DFT results

We ran transition-state theory on optB88-vdW//r2SCAN+rVV10 on tricarbonyl(trimethylenemethane)ruthenium adsorbed on a full inhibitor layer of benzotriazole (bound by benzotriazole + OH* → C6H4N3* + H2O; 2.1 per nm²) on amorphous SiO2 surface bearing 4.1 OH groups per nm² (1.45 nm² periodic slab, gas held at 10 Pa) (remark: not checked against measurements; one patch of a glass that a learned potential made; the slab has a lower form; with estimated vibrations) and found that its log10 of the equilibrium fractional coverage by the intact molecule at 250 °C, ignoring reactions is -4.3.